## BiSbSTeSe (space group Cm)
BEEF-vdW results
mh* (harmonic average over directions): 0.368 m₀

## LaAuSn (space group P63mc), -1% biaxial strain in the (0001) plane
HSE06 hybrid DFT results
average volume per atom: 25.9 Å³ per atom